DFT results

Crystal & Space group & Case & Method & Bulk modulus [GPa] \\
\hline
AgIn₄LiSn₂Sr₂ & Aem2, No. 39 & 2/2 superlattice & PET-OMat-S (machine-learned potential) & 35 \\
BiCoGaInLa & Pmm2, No. 25 & 2/2 superlattice & DFT-PBEsol & 73 \\